DFT results

When C6H6 adlayer on the Al-terminated Al3Ti (110) facet (1.87 nm² cell) is calculated with optB88-vdW//rev-vdW-DF2 (remark: not checked against measurements; at best metastable in rev-vdW-DF2; a forced packing, past saturation; lies above a mixture of thinner and denser layers in rev-vdW-DF2), the mean adsorption energy per adsorbate (negative if bound) (3.7 per nm²) is 0.71 eV.